Pb2MoWO8 in I-4, -3% uniaxial strain along [110], other dimensions held by DFT (PBE) (remark: doubtful) => hole eff. mass (directional harmonic avg.) 1.322 mₑ